First-principles data

compound; case; functional; remark; VBM depth below vacuum [eV]
BiInSb4Te9; two-dimensional structure, biaxial strain ε_∥ = -0.8%; DFT-PBE; doubtful; 4.72
HfNI (hafnium nitride iodide); two-dimensional structure, biaxial strain ε_∥ = -1%; optB88-vdW; -; 5.15
ordered MoS1.5Se0.5; two-dimensional structure; r2SCAN+rVV10; doubtful; 5.76
PtS2; sheet; WC; -; 6.48
TiSn3S8; two-dimensional structure; DFT-PBE; -; 6.42
ordered WS1.5Se0.5; two-dimensional structure, biaxial strain ε_∥ = +2%; rSCAN; doubtful; 5.92
ordered Cd0.5Zn0.5Cl2; two-dimensional structure, biaxial strain ε_∥ = +2%; DFT-HSE06; -; 8.91
ordered In0.75Ga0.25Se0.75S0.25; two-dimensional structure, biaxial strain ε_∥ = +1.2%; HSE06@PBE; doubtful; 6.30
Ge2PBr; two-dimensional structure, biaxial strain ε_∥ = +2%; HSE03; -; 5.68
BiPSeTe2; two-dimensional structure; DFT-PBE; doubtful; 5.05
Sb2Te3 (antimony telluride); two-dimensional structure; HSE06@PBE; -; 5.21
HfSSe; two-dimensional structure; DFT-PBEsol; -; 5.75
ScBCO; two-dimensional structure; DFT-PBE; doubtful; 4.80
W2MoS6; two-dimensional structure; DFT-r2SCAN; -; 5.94
AsSbSTe2; sheet, -1.5% biaxial strain in its plane; PBE+D3(BJ); doubtful; 5.86
WS2 (tungsten disulfide); two-dimensional structure, in-plane uniaxial ε = +0.5%, ⊥ shortest lattice translation; DFT-PBE; -; 5.72